r2SCAN run on ordered Zn0.5Cd0.5Se (P-4m2, no. 115) (remark: doubtful: it includes the strain energy of another functional's geometry) finished: mixing energy relative to CdSe and ZnSe in the F-43m structure = 15.21 meV atom⁻¹